## rutile WO₂ in #136, (110) slab, slab: large
DFT-r2SCAN results
adsorption energy of NH3 by r2SCAN: -1.76 eV

## Mg₂Mn₃O₈ in #186, (101̄0) slab
DFT-r2SCAN results
ionization potential: 6.67 eV

## BaPbGeO₄ in #19, V_{O}[0]
DFT-r2SCAN results
change of the net moment by a vacancy: 0.00 μB

## TaBe₈Sn₃Si₄As₁₆ in #82
DFT-r2SCAN results
volume: 20.5 Å³/atom

## La₃MnGaSe₇ in #173
r²SCAN+rVV10 results
magnetic moment: 0.00 μB/atom

## Sc₄O₅ in #87
DFT-r2SCAN results
density: 4.13 g/cm³
energy above competing phases: 89 meV/atom
cohesive energy: 6.85 eV/atom
states at Fermi level: 0.33 per eV per atom

## Ba₃Te₂O₉ in #194, K_{Ba}
the study of a defect (r²SCAN, along one configuration coordinate) results
width of the defect's emission band at half its height, at 300 K: 0.68 eV
defect's Huang-Rhys factor: 22.9

## ZnZrNb₂O₈ in #15
DFT-HSE06 results
calculated band gap: 4.93 eV

## TaGe in #198
DFT-PBEsol results
shear modulus: 99 GPa
Young's modulus: 252 GPa

## vulcanite (CuTe) in Pmmn
DFT (LDA) results
density: 7.50 g/cm³
energy above competing phases: 1 meV/atom
states at Fermi level: 0.35 per eV per atom
measured: density 7.09 g/cm³ (orthorhombic, 298 K)

## Fe₃B₄ in #71
DFT-r2SCAN results
volume: 7.7 Å³/atom

## Cu15Zn4In in P4/mmm
DFT-r2SCAN results
formation energy: -0.05 eV/atom

## PbGeTeO₆ in #149
r²SCAN+rVV10 results
bulk modulus: 120 GPa

## Pr2NCl3 in Ibam
r²SCAN+rVV10 results
formation energy: -2.48 eV/atom

## La(HCO2)3 in R3m
r²SCAN+rVV10 results
magnetic moment: 0.00 μB/atom

## Sc₆SbS₄ in #63
r²SCAN+rVV10 results
shear modulus: 45 GPa
Young's modulus: 117 GPa

## Zr₃Te in #82, (121) slab
DFT-r2SCAN results
surface energy: 1.36 J/m2

## BiIn₂Te₃ in #71, Brᵢ
r²SCAN+rVV10 results
remark: with one In atom pushed out of its site
volume that one added Br atom takes up: 54.3 Å³

## Ti₇NbN₈ in #225
r²SCAN+rVV10 results
shear modulus: 200 GPa
Young's modulus: 493 GPa

## CaMg₄Sn₂ in #166
DFT-r2SCAN results
shear modulus: 23 GPa
Young's modulus: 59 GPa

## Fe₂Pt₃Al in #65, (131) slab
DFT-r2SCAN results
surface energy: 1.93 J/m2

## HgNO₃ in #4
DFT-HSE06 results
calculated least direct gap: 4.31 eV
calculated band gap with spin-orbit coupling: 4.30 eV

## Li2NiSi in P63/mmc, (0001) surface, no spin
DFT-r2SCAN results
surface energy: 0.26 J/m2

## Zn₂Mn₃O₈ in #212
DFT-r2SCAN results
remark: the magnetic order is undecided
largest atomic moment: 2.42 μB
magnetisation: 0.00 T
lead of parallel spins over the best other order: -1.6 meV per magnetic atom

## NaMn₆(P₃O₁₀)(P₂O₇)₂ in #11, V_{O}[0], O-rich
r²SCAN+U results
formation energy: 4.37 eV

## Chevrel-phase Mo₃Se₄, (101̄1) slab
DFT-r2SCAN results
adsorption energy of O by r2SCAN: 0.43 eV
adsorption energy of C by r2SCAN: 3.21 eV
adsorption energy of C less that of O by r2SCAN: 2.776 eV

## BaAg3F6 in Cmmm, (021) surface
DFT-r2SCAN results
work function: 5.36 eV

## YMoC₂ in #62
DFT-r2SCAN results
remark: with most of the surface rearranged
elongation of the equilibrium shape: 1.03
flatness of the equilibrium shape: 1.05
share of the equilibrium shape on its main form of face: 54 %
mean surface energy of the equilibrium shape: 1.72 J/m²
formation energy of a 5 nm particle: -0.181 eV per atom
sphericity of the equilibrium shape: 0.93

## A15 Mo₃Ir, (321) slab
DFT-PBEsol results
work function: 4.39 eV

## Fe2B7 in Pbam
DFT-r2SCAN results
formation energy: -0.10 eV/atom

## Ni6Zn3In in P21/m
DFT-PBEsol results
bulk modulus: 174 GPa

## Pb2CdTeO6 in P21/c
DD-RSH-CAM results
calculated band gap by DD-RSH-CAM: 4.17 eV